Simulation summary

We ran r2SCAN on r2SCAN+rVV10 geometries on 180° domain wall on (100) in ferroelectric orthorhombic Pca2_1 HfO2 with Mg substituted for Hf at the wall (tetragonal-reversed, polar-in-register wall, charge -2, position (0, 0, 0) of the non-polar parent unit cell, one defect every 51 Å² of wall, wall advancing by O crossing the cation plane) (remark: not checked against measurements; uncorrected for its images' field, which can attract the wall) and found that its activation energy for the domain wall to step through the defect (easier direction) is 0.027 eV, its barrier to the wall stepping through the defect in the less favourable direction is 0.502 eV, its Ea for domain-wall motion past the defect (overall, easy direction) is 0.424 eV and its highest overall energy barrier for domain-wall motion past the defect in the harder direction is 0.502 eV.

When Y dopant on the Zn sublattice at the (21-30)-plane 180° domain wall in wurtzite ZnO (IDB* with kinks 2.5 u.c. apart, migration step = shift of the existing kinks, q = +1, A_wall = 89 Å² per defect) is calculated with r2SCAN on r2SCAN+rVV10 geometries (remark: not checked against measurements; uncorrected for its images' field, which can attract the wall), the activation energy for the domain wall to step through the defect (easier direction) is 0.213 eV, the barrier to the wall stepping through the defect in the less favourable direction is 0.217 eV, the Ea for domain-wall motion past the defect (overall, easy direction) is 0.621 eV and the highest overall energy barrier for domain-wall motion past the defect in the harder direction is 0.621 eV.

We ran r2SCAN+rVV10 on Ca dopant on the Zn sublattice at the (21-30)-plane 180° domain wall in wurtzite ZnO (IDB* with kinks 2.5 u.c. apart, migration step = shift of the existing kinks, q = 0, A_wall = 89 Å² per defect) (remark: not checked against measurements) and found that its activation energy for the domain wall to step through the defect (easier direction) is 0.364 eV, its barrier to the wall stepping through the defect in the less favourable direction is 0.370 eV, its Ea for domain-wall motion past the defect (overall, easy direction) is 0.611 eV, its highest overall energy barrier for domain-wall motion past the defect in the harder direction is 0.663 eV and its ΔE‡ for motion of the undefected domain wall, same area of wall is 0.491 eV.